First-principles data

r2SCAN with spin–orbit coupling predicts that 3R-tungsten disulphide (remark: The undoped crystal's own electrons and holes change the coefficient by 10 μV/K or more up to 10¹⁸ per cm³ at 900 K, and the second set's often at heavier doping and lower temperature too. Those values hang on the gap, and on giving electrons and holes the same relaxation time. r2SCAN usually makes a gap too narrow. HSE06 gives these bands a gap of 1.45 eV) has an undoped electrical conductivity over relaxation time at 600 K of 0.00023 ×10¹⁸ per Ω m s and an undoped electrical conductivity over relaxation time at 900 K of 0.013 ×10¹⁸ per Ω m s.
r²SCAN predicts that brannerite-type cadmium metavanadate (C2/m, monoclinic) (absolute temperature 300 K) has a κL along a of 3.0 W/(m·K), a phonon thermal conductivity along b of 7.0 W/(m·K) and a c-axis lattice thermal conductivity of 3.3 W/(m·K).
HSE06 with spin–orbit coupling predicts that holes in Rb3(CO3)F (R-3c, rhombohedral) (remark: The holes are so heavy that they may hop rather than move in bands, which the calculation assumes) has a Seebeck coefficient S at T = 900 K and doping concentration 1e+18 cm⁻³ of 787 uV/K, a Seebeck coefficient S at T = 900 K and doping concentration 1e+19 cm⁻³ of 588 uV/K, a Seebeck coefficient S at T = 900 K and doping concentration 1e+20 cm⁻³ of 390 uV/K and a Seebeck coefficient S at T = 900 K and doping concentration 1e+21 cm⁻³ of 186 uV/K.
r2SCAN+rVV10 gives Cs2Pd3Se4 (Fmmm, orthorhombic) (absolute temperature 300 K) a κL along a of 2.7 W/(m·K), a phonon thermal conductivity along b of 2.6 W/(m·K) and a c-axis lattice thermal conductivity of 0.53 W/(m·K).
r2SCAN and r2SCAN+rVV10 predicts that ordered SnSe0.5S1.5 (Cm, monoclinic) has a refractive index for light polarized at θ = 62° from z and φ = 0° from x of 2.380, a n (E ∥ c) of 2.837 and a refractive index for light polarized along the b axis of 2.846.
HSE06 with spin–orbit coupling predicts that electrons in sodium hexathiohypodiphosphate (Na4P2S6) (C2/m, monoclinic) has a Seebeck coefficient S at T = 300 K and doping concentration 1e+18 cm⁻³ of -449 uV/K, a Seebeck coefficient S at T = 300 K and doping concentration 1e+19 cm⁻³ of -256 uV/K, a Seebeck coefficient S at T = 300 K and doping concentration 1e+20 cm⁻³ of -101 uV/K and a Seebeck coefficient S at T = 300 K and doping concentration 1e+21 cm⁻³ of -36 uV/K.
r2SCAN with spin–orbit coupling gives holes in Mg2SnSiN4 (I-42m, tetragonal) a Seebeck coefficient S at T = 600 K and doping concentration 1e+18 cm⁻³ of 696 uV/K, a Seebeck coefficient S at T = 600 K and doping concentration 1e+19 cm⁻³ of 498 uV/K, a Seebeck coefficient S at T = 600 K and doping concentration 1e+20 cm⁻³ of 300 uV/K and a Seebeck coefficient S at T = 600 K and doping concentration 1e+21 cm⁻³ of 109 uV/K.
r2SCAN+rVV10 gives SbNS (P21/c) (remark: has imaginary modes) a most negative phonon frequency of -19 1/cm and a phonon cutoff frequency of 2397 1/cm.